Calculated properties

r2SCAN, against HSE06's band edges run on CdMgGe₂P₄ [I4̄], substitutional N on the P site (N_P) finished: defect's acceptor level, above the valence-band top = 2.13 eV, defect's deepest level, from the nearer band edge = 0.05 eV